Simulation summary

Within rev-vdW-DF2, the band of the rock of CH2 bonded to C and N (mixed with the skeletal bend at CH2 bonded to two C; the 4th highest in wavenumber of 4 such; one mode per cell) at the reacting site after the step O-H* + SiMe3(NC4H8) → O-SiMe2(NC4H8)* + CH4 on hydroxylated (101) face of α-cristobalite SiO2 with 4.9 OH nm⁻² present as single silanols (1.6 nm² cell) (remark: such values missed their lab check in r2SCAN+rVV10; the product may have lower forms) is found to have a harmonic wavenumber of 626 cm-1.